First-principles data

Compound & Space group & Method & Remark & Heat of formation [eV atom⁻¹] \\
\hline
Pd$_2$Cu$_7$Sn$_3$ & Imm2, No. 44 & r2SCAN & doubtful: it includes the strain energy of another functional's geometry & -0.10 \\
BaZn$_2$Sb$_2$ & P4/nmm, No. 129 & r2SCAN+SOC & doubtful: it includes the strain energy of another functional's geometry & -0.55 \\
AlGa$_2$B$_3$N$_6$ & P31m, No. 157 & PET-OMat-S (machine-learned potential) & - & -0.64 \\
TiNiAl$_2$ & Cmcm, No. 63 & HSE06 & doubtful: it includes the strain energy of another functional's geometry & -0.56 \\